When Pd₂RuCoGe₂ [#187] is calculated with GGA-PBE (remark: doubtful: it includes the strain energy of another functional's geometry), the formation energy is -0.15 eV per atom.

We ran rev-vdW-DF2 on Ge<sub>2</sub>BiSb<sub>3</sub>Se<sub>8</sub> [R3m, #160] and found that its formation energy is -0.27 eV per atom.